According to r²SCAN+rVV10, the (110) surface of Pb5Bi3 (space group I4/mcm) (remark: perhaps lowered by a distortion) has an E_surf of 0.47 J/m².

At the r²SCAN level, a LuPdIn(10-11) slab (space group P-62m, hexagonal) shows an E_surf of 1.29 J/m².

According to r²SCAN+rVV10, a Ba2MnTe3(101) slab (space group Pnma, orthorhombic) has an E_surf of 0.50 J/m².

At the r²SCAN+U+rVV10 level, a Pb5Hf5O14(012) slab (space group P1, triclinic) (remark: may be polar) shows an E_surf of 1.12 J/m².

At the r²SCAN level, a Tm2MgTiO6(111) slab (space group P2_1/c, monoclinic) shows an E_surf of 1.41 J/m².

According to r²SCAN, the (130) surface of SrHf4N6 (space group Cmcm) has an E_surf of 1.40 J/m².

At the r²SCAN+rVV10 level, an In3PS3(010) slab (space group Pmn2_1, orthorhombic) shows an E_surf of 0.71 J/m².

According to r²SCAN, a Fe3Ni4Al(112) slab (space group I4/mmm, tetragonal) has an E_surf of 2.32 J/m².

At the r²SCAN level, a La6Co2Ag(110) slab (space group Immm, orthorhombic) (spin-unpolarized) shows an E_surf of 0.67 J/m².

According to r²SCAN+U, an Y5W2O12(10-1) slab (space group C2/m, monoclinic) has an E_surf of 1.43 J/m².

At the RPBE level, a rock-salt InSe(331) slab (space group Fm-3m, cubic) shows an E_surf of 0.02 J/m².

According to r²SCAN+rVV10, a Mo7SF48(310) slab (space group Im-3m, cubic) has an E_surf of 0.03 J/m².

At the r²SCAN+rVV10 level, a CsI3(101) slab (space group Pnma, orthorhombic) shows an E_surf of 0.19 J/m².

According to r²SCAN, an Y2AuZn16(11-20) slab (space group R3m, rhombohedral) has an E_surf of 1.25 J/m².

At the r²SCAN level, the (001) surface of MnZr3(P2O7)4 (space group P1) shows an E_surf of 0.83 J/m².

According to r²SCAN, the (213) surface of Sc3TaRu4 (space group I4/mmm) has an E_surf of 2.52 J/m².